Computed values

r2SCAN+rVV10 run on octafluorocyclobutane adsorbed on Si0.5Ge0.5(100)-(2×1), with one H on each dimer atom, adsorbed as the whole molecule, 0.82 per square nanometre (remark: one random arrangement of the alloy) finished: surface preparation energy (distortion to the adsorption geometry) = 0.01 eV, distortion energy of the adsorbate, E_dist,ads = 0.01 eV, adsorbate-surface interaction energy relative to the deformed fragments = -0.33 eV, ΔE_c,nl on adsorption (nonlocal dispersion term) = -0.28 eV
r2SCAN+rVV10 run on WOCl4 on unpassivated C54-TiSi2(001), adsorbed as the whole molecule, 0.64 per square nanometre (remark: the thin slab distorts; the surface is metastable, as it has a lower form) finished: surface preparation energy (distortion to the adsorption geometry) = 0.68 eV, distortion energy of the adsorbate, E_dist,ads = 4.58 eV, adsorbate-surface interaction energy relative to the deformed fragments = -11.22 eV, ΔE_c,nl on adsorption (nonlocal dispersion term) = -0.66 eV, ΔE_ZPE on adsorption = 0.00 eV, maximum harmonic frequency of the adsorbate = 672 cm-1
r2SCAN+rVV10 run on Si(nPr)Cl3 adsorbed on amorphous SiO2 with 4.1 OH per nm², adsorbed as the whole molecule, 0.69 per square nanometre (remark: one small patch, and a learned potential made the glass; the surface is metastable, as it has a lower form) finished: surface preparation energy (distortion to the adsorption geometry) = 0.07 eV, distortion energy of the adsorbate, E_dist,ads = 0.02 eV, adsorbate-surface interaction energy relative to the deformed fragments = -0.92 eV, ΔE_c,nl on adsorption (nonlocal dispersion term) = -0.51 eV
r2SCAN+rVV10 run on Cr(CO)6/β-Si3N4(0001) adsorption system with site densities of 6.0 per nm² for NH2 and 6.0 per nm² for NH, adsorbed as the whole molecule, 0.67 per square nanometre finished: surface preparation energy (distortion to the adsorption geometry) = 0.01 eV, distortion energy of the adsorbate, E_dist,ads = 0.01 eV, adsorbate-surface interaction energy relative to the deformed fragments = -0.45 eV, ΔE_c,nl on adsorption (nonlocal dispersion term) = -0.32 eV
r2SCAN+rVV10 run on imidazole adsorbed on bare Cu(111), adsorbed as the whole molecule, 1.14 per square nanometre finished: surface preparation energy (distortion to the adsorption geometry) = 0.08 eV, distortion energy of the adsorbate, E_dist,ads = 0.04 eV, adsorbate-surface interaction energy relative to the deformed fragments = -1.15 eV, ΔE_c,nl on adsorption (nonlocal dispersion term) = -0.32 eV
r2SCAN+rVV10 run on HfBr4 adsorbed on hydroxylated monoclinic ZrO2(-111), with 4.5 bridging OH per nm², coverage 0.75 per nm², intact (remark: a bond of the surface opens) finished: surface preparation energy (distortion to the adsorption geometry) = 1.91 eV, distortion energy of the adsorbate, E_dist,ads = 1.98 eV, adsorbate-surface interaction energy relative to the deformed fragments = -7.30 eV, ΔE_c,nl on adsorption (nonlocal dispersion term) = -0.66 eV, ΔE_ZPE on adsorption = 0.02 eV, maximum harmonic frequency of the adsorbate = 229 cm-1
r2SCAN+rVV10 run on EtOH adsorbed on amorphous Al2O3 with 7.2 OH per nm², adsorbed as the whole molecule, 0.90 per square nanometre (remark: one small patch, and a learned potential made the glass; the surface is metastable, as it has a lower form) finished: surface preparation energy (distortion to the adsorption geometry) = 0.37 eV, distortion energy of the adsorbate, E_dist,ads = 0.04 eV, adsorbate-surface interaction energy relative to the deformed fragments = -1.57 eV, ΔE_c,nl on adsorption (nonlocal dispersion term) = -0.24 eV
r2SCAN+rVV10 run on HfI4 adsorbed on the clean Ru(0001) surface, adsorbed as the whole molecule, 0.99 per square nanometre (remark: partly dissociated, with a bond stretched by over 18%) finished: surface preparation energy (distortion to the adsorption geometry) = 0.22 eV, distortion energy of the adsorbate, E_dist,ads = 4.49 eV, adsorbate-surface interaction energy relative to the deformed fragments = -10.32 eV, ΔE_c,nl on adsorption (nonlocal dispersion term) = -1.41 eV, ΔE_ZPE on adsorption = 0.01 eV, maximum harmonic frequency of the adsorbate = 249 cm-1